crystal	system	method	remark	thermodynamic transition level ε(+2/0) relative to the valence band maximum of amorphous InGaZnO4 [eV]
vacant O site near the boundary between non-crystalline SiO2 and non-crystalline InGaZnO4 (model 2)	in the amorphous InGaZnO4, 6.6 Å away from interface 1	HISS	one site in one model; the glass itself may hold the carrier; a nearby site is lower; a lower state of another sort isn't counted; a lower structure may be missing; the same calculation in HSE06 missed its lab check	2.83